We ran r2SCAN+rVV10 on CoNiTi2O6 in R3 (remark: not the ground state; doubtful: it includes the strain energy of another functional's geometry) and found that its formation energy from the elements is -2.52 eV atom⁻¹.
When a (11-20) slab of β-NaS in P6_3/mmc, No. 194 (11.3 Å thick film) is calculated with DFT (LDA), the ionization potential is 4.06 eV.
When a (001) slab of rutile-type VF2 (8.1 Å thick film) is calculated with PW91, the electron work function is 2.49 eV.
We ran DFT (PBEsol) on Sn2Pb6Se5TeS2 in Pm, No. 6 and found that its crystallographic density Dx is 7.670 g/cm³, its average nearest-neighbor distance is 2.935 angstrom, its cell parameter a is 8.575 angstrom, its b-axis length is 4.278 angstrom, its c-axis length is 12.20 angstrom and its β (conventional cell) is 90.32 degrees.
We ran HSE06@PBE on a (010) slab of H-LaBO3 in P2_1/m, No. 11 (10.3 Å thick film) and found that its theoretical band gap is 6.35 eV.
When a (001) film of MoNi (about 11 Å thick ({001} on the underlying tetragonal axes), with W for the outermost Mo) is calculated with DFT (PBEsol) (remark: doubtful), the electron work function is 4.67 eV.
When GaAl5As5P in Pm, No. 6 is calculated with DFT (LDA), the average electron effective mass is 0.32 mₑ.
We ran rev-vdW-DF2 on the point defect V_In[0] (site 1 of 4) in ordered InTe0.5Se0.5 in Pmn2_1, No. 31 (periodic cell with 32 atoms) and found that its theoretical widest band gap in the vicinity of the Fermi level is 0.333 eV and its theoretical energy gap between occupied and unoccupied states is 0.000 eV.
We ran DFT (r2SCAN) on a neutral Br vacancy in BeBr2 in Ibam (30-atom cell, Br-rich) (remark: doubtful: it includes the strain energy of another functional's geometry) and found that its E_form is 3.80 eV.
When the point defect V_Li[0] (next to 5 Li and 3 Sn) in Li5Sn2 in R-3m, No. 166 (periodic cell with 28 atoms) is calculated with DFT (PBE), the DOS within ~0.4 eV of EF is 0.204 states/eV per atom.
We ran PET-OMat-S (machine-learned potential) on Cd3CoSeS3 in Amm2, No. 38 and found that its volume is 24.8 Å^3/atom.
We ran DFT (PBE) on AuPdSn2 in P-3m1, No. 164 and found that its volume is 22.0 Å^3/atom.